{"formula": "hydroxyl-covered monoclinic HfO2(-111) with OH densities of 2.3 nm⁻² (terminal) and 2.3 nm⁻² (bridging)", "case": "C atom (in C7H11NZr; bonded to H, 2 C and Zr; one of 5 alike) of the adsorbed product of the step O-H* + O-Zr(C5H5)(NMe2)2* → (O)2Zr(C5H5)(NMe2)* + HNMe2 (earlier: ZrCp(NMe2)3 binds at O-H and loses NMe2 as HNMe2), at a coverage of 0.76/nm²", "xc": "r2SCAN ΔSCF on r2SCAN+rVV10 geometries", "remark": "its lab check passed, but had no case like this; the product may have lower forms", "C 1s core ionization energy (relative to the vacuum level of the surface with no adsorbate, calibrated using one experimental peak) [eV]": 289.38}
{"formula": "clean GaN(10-10) slab", "case": "C atom (bonded to 3 H and Pt; C-Pt 2.04 Å; one of 2 alike) of intact adsorbed Pt(MeCp)Me3, at a coverage of 1.01/nm²", "xc": "r2SCAN ΔSCF on r2SCAN+rVV10 geometries", "remark": "its lab check passed, but had no case like this; partly dissociated, with a bond stretched by over 18%; at best metastable, as a reacted form is lower", "C 1s core ionization energy (relative to the vacuum level of the surface with no adsorbate, calibrated using one experimental peak) [eV]": 288.96}
{"formula": "α-cristobalite SiO2(101) with OSiMe3 and OH coverages of 2.4 and 2.4 nm⁻²", "case": "C atom (in a molecule with no bond to the surface; bonded to 2 H and 2 C; one of 2 alike) of intact adsorbed BuOH, at a coverage of 0.61/nm²", "xc": "HSE06 ΔSCF on r2SCAN+rVV10 geometries", "remark": "its lab check passed, but had no case like this; one of several forms of this termination", "C 1s core ionization energy (relative to the vacuum level of the surface with no adsorbate, calibrated using one experimental peak) [eV]": 289.43}
{"formula": "fluorinated anatase TiO2(101), with 5.2 terminal F and 5.2 bridging F per nm²", "case": "C atom (bonded to 2 H, O and C) of intact adsorbed EtOH, coverage 0.86 per nm²", "xc": "PBEsol ΔSCF on r2SCAN+rVV10 geometries", "remark": "its lab check passed, but had no case like this", "C 1s core ionization energy (relative to the vacuum level of the surface with no adsorbate, calibrated using one experimental peak) [eV]": 292.73}
{"formula": "uncovered (111) face of platinum", "case": "C atom (in CO; bonded to O, and to Pt of the surface) of reacted Mo(CO)6 (split into C5MoO5 (on Pt) and CO (on Pt)), at a coverage of 0.94/nm²", "xc": "r2SCAN ΔSCF on r2SCAN+rVV10 geometries", "remark": "its lab check passed, but had no case like this; other products may be lower", "C 1s binding energy (referenced to the Fermi level, calibrated to one measured line) [eV]": 286.64}
{"formula": "hydroxylated α-Al2O3(0001) (15.3 bridging OH/nm²)", "case": "C atom (in a molecule with no bond to the surface; bonded to H, 2 C and Ru; one of 10 alike) of intact adsorbed RuCp2, at a coverage of 0.73/nm²", "xc": "r2SCAN ΔSCF on r2SCAN+rVV10 geometries", "remark": "its lab check passed, but had no case like this", "C 1s core ionization energy (relative to the vacuum level of the surface with no adsorbate, calibrated using one experimental peak) [eV]": 289.22}
{"formula": "Ir(111) slab with a p(2×2) array of O adatoms in threefold fcc positions (¼ monolayer)", "case": "C atom (in C4H11NSi; bonded to 3 H and C; one of 2 alike) of reacted SiH3(NEt2) (split into C4H11NSi (on Ir and O), OH (with O from the slab, with no bond to the surface) and H (on Ir)), at a coverage of 0.98/nm²", "xc": "PBEsol ΔSCF on r2SCAN+rVV10 geometries", "remark": "its lab check passed, but had no case like this; other products may be lower; the hole is probably overscreened in this small cell", "C 1s binding energy (referenced to the Fermi level, calibrated to one measured line) [eV]": 284.63}
{"formula": "unpassivated germanium (100) in the p(2×2) tilted-dimer structure", "case": "C atom (bonded to 3 H and C; 3.1 Å above the adsorbate-free surface's top heavy atom) of intact adsorbed AlEt3, at a coverage of 0.78/nm²", "xc": "HSE06 ΔSCF on r2SCAN+rVV10 geometries", "remark": "its lab check passed, but had no case like this; at best metastable, as a reacted form is lower", "C 1s core ionization energy (relative to the vacuum level of the surface with no adsorbate, calibrated using one experimental peak) [eV]": 288.81}
{"formula": "clean β-Ga2O3(010) slab", "case": "C atom (bonded to 3 H and Si; C-Si 1.85 Å) of intact adsorbed SiMe2(NMe2)2, at a coverage of 0.73/nm²", "xc": "HSE06 ΔSCF on r2SCAN+rVV10 geometries", "remark": "its lab check passed, but had no case like this; the surface is metastable, as it has a lower form; at best metastable, as a reacted form is lower", "C 1s core ionization energy (relative to the vacuum level of the surface with no adsorbate, calibrated using one experimental peak) [eV]": 290.52}
{"formula": "clean InP(110) slab", "case": "C atom (bonded to H, N and C; one of 2 alike) of intact adsorbed pyridine, at a coverage of 0.68/nm²", "xc": "r2SCAN ΔSCF on r2SCAN+rVV10 geometries", "remark": "its lab check passed, but had no case like this; less sure, as electrons probably drifted into a level that the hole pulls down", "C 1s core ionization energy (relative to the vacuum level of the surface with no adsorbate, calibrated using one experimental peak) [eV]": 291.07}
{"formula": "Si(100)-(2×1), with one OH and one H on each dimer, and every OH on the same side of the row", "case": "C atom (in a molecule with no bond to the surface; bonded to 3 H and S) of intact adsorbed MeSO3H, coverage 0.85 per nm²", "xc": "HSE06 ΔSCF on r2SCAN+rVV10 geometries", "remark": "its lab check passed, but had no case like this; the surface is metastable, as it has a lower form; at best metastable, as a reacted form is lower", "C 1s core ionization energy (relative to the vacuum level of the surface with no adsorbate, calibrated using one experimental peak) [eV]": 291.12}
{"formula": "uncovered (110) face of tungsten", "case": "C atom (in C6H14N; bonded to H, N and 2 C; one of 2 alike) of the adsorbed product of the step SiH3(NiPr2) → SiH3* + NiPr2*, at a coverage of 0.88/nm²", "xc": "r2SCAN ΔSCF on r2SCAN+rVV10 geometries", "remark": "its lab check passed, but had no case like this; the product may have lower forms", "C 1s binding energy (referenced to the Fermi level, calibrated to one measured line) [eV]": 285.55}
{"formula": "hydroxylated (111) surface of bixbyite-type Y2O3 with a bridging OH coverage of 3.1 nm⁻²", "case": "C atom (in C2H6Al; bonded to 3 H and Al; C-Al 1.97 Å) of the adsorbed product of the step O-H* + AlMe3 → O-AlMe2* + CH4, at a coverage of 0.52/nm²", "xc": "PBEsol ΔSCF on r2SCAN+rVV10 geometries", "remark": "its lab check passed, but had no case like this; the product may have lower forms", "C 1s core ionization energy (relative to the vacuum level of the surface with no adsorbate, calibrated using one experimental peak) [eV]": 287.07}
{"formula": "hydroxylated wurtzite ZnO(0001) (5.6 bridging OH/nm²)", "case": "C atom (bonded to O and 2 C, and to O of the surface) of intact adsorbed acetylacetone (enol), at a coverage of 0.92/nm²", "xc": "PBEsol ΔSCF on r2SCAN+rVV10 geometries", "remark": "the slab has an unscreened polarization field; the slab's own field lowers the top's lines by roughly 0.2 eV against the substrate's; at best metastable, as a reacted form is lower; a bond of the surface opens", "C 1s core ionization energy (relative to the vacuum level of the surface with no adsorbate, calibrated using one experimental peak) [eV]": 291.06}
{"formula": "bare Cu(111)", "case": "C atom (in C2H6N; bonded to 3 H and N; one of 2 alike) of reacted Sn(NMe2)4 (split into C6H18N3Sn (on Cu) and C2H6N (on Cu)), coverage 0.67 per nm²", "xc": "RPBE ΔSCF on r2SCAN+rVV10 geometries", "remark": "its lab check passed, but had no case like this; other products may be lower", "C 1s binding energy (referenced to the Fermi level, calibrated to one measured line) [eV]": 284.96}
{"formula": "AlN(0001) slab with three F adatoms per four first-layer Al atoms", "case": "C atom (bonded to 2 H, C and Zn, and to Al of the surface; C-C 1.57 Å, C-Zn 1.96 Å, C-surface Al 2.20 Å) of intact adsorbed ZnEt2, at a coverage of 1.00/nm²", "xc": "PBEsol ΔSCF on r2SCAN+rVV10 geometries", "remark": "its lab check passed, but had no case like this; the slab has an unscreened polarization field; the slab's own field lowers the top's lines by roughly 0.55 eV against the substrate's; at best metastable, as a reacted form is lower; a bond of the surface opens", "C 1s core ionization energy (relative to the vacuum level of the surface with no adsorbate, calibrated using one experimental peak) [eV]": 290.38}
{"formula": "bare β-Si3N4(10-10)", "case": "C atom (in CH3; bonded to 3 H, and to Si of the surface; one of 2 alike) of reacted AlMe3 (split into CH3Al (on N) and 2 × CH3 (on Si)), coverage 0.76 per nm²", "xc": "HSE06 ΔSCF on r2SCAN+rVV10 geometries", "remark": "its lab check passed, but had no case like this; other products may be lower", "C 1s core ionization energy (relative to the vacuum level of the surface with no adsorbate, calibrated using one experimental peak) [eV]": 290.16}
{"formula": "bare diamond(100), with symmetric dimers (2×1)", "case": "C atom (in C2H6ClSi; bonded to 3 H and Si; one of 2 alike) of reacted SiMe3Cl (split into C2H6ClSi (on C) and CH3 (on C)), coverage 0.99 per nm²", "xc": "HSE06 ΔSCF on r2SCAN+rVV10 geometries", "remark": "its lab check passed, but had no case like this; other products may be lower", "C 1s core ionization energy (relative to the vacuum level of the surface with no adsorbate, calibrated using one experimental peak) [eV]": 289.44, "C 1s BE shift from the substrate signal [eV]": -1.56}
{"formula": "MgO(111) (hydroxylated, bridging OH: 13.1 nm⁻²)", "case": "C atom (in C5H5MgO3; bonded to H, 2 C and Mg) of the adsorbed product of the step O-Mg(C5H5)* + O3 → O-Mg(C5H5O3)* (earlier: MgCp2 binds at O-H and loses Cp as CpH), at a coverage of 1.09/nm²", "xc": "r2SCAN ΔSCF on r2SCAN+rVV10 geometries", "remark": "its lab check passed, but had no case like this; the product may have lower forms", "C 1s core ionization energy (relative to the vacuum level of the surface with no adsorbate, calibrated using one experimental peak) [eV]": 286.61}
{"formula": "uncovered (0001) face of cobalt", "case": "C atom (bonded to 3 H and C) of intact adsorbed BuNH2, at a coverage of 1.19/nm²", "xc": "r2SCAN ΔSCF on r2SCAN+rVV10 geometries", "remark": "its lab check passed, but had no case like this; the hole is probably overscreened in this small cell", "C 1s binding energy (referenced to the Fermi level, calibrated to one measured line) [eV]": 284.76}
{"formula": "bare cubic TaN(100), distorted", "case": "C atom (bonded to H, N and 2 C; one of 2 alike) of intact adsorbed SiH3(NiPr2), coverage 0.65 per nm²", "xc": "PBEsol ΔSCF on r2SCAN+rVV10 geometries", "remark": "its lab check passed, but had no case like this; the thin slab distorts; the surface is metastable, as it has a lower form; the slab is probably too thin, so it may be 0.4 eV off; at best metastable, as a reacted form is lower; the hole is probably overscreened in this small cell", "C 1s binding energy (referenced to the Fermi level, calibrated to one measured line) [eV]": 286.51}
{"formula": "uncovered (111) face of rhodium", "case": "C atom (in C5H5Co; bonded to H, 2 C and Co; one of 5 alike) of the adsorbed product of the step Co(C5H5)(CO)* → Co(C5H5)* + CO* (earlier: CoCp(CO)2 dissociates at its bond to CO), at a coverage of 1.01/nm²", "xc": "RPBE ΔSCF on r2SCAN+rVV10 geometries", "remark": "its lab check passed, but had no case like this; may be in another magnetic state; the product may have lower forms", "C 1s binding energy (referenced to the Fermi level, calibrated to one measured line) [eV]": 283.95}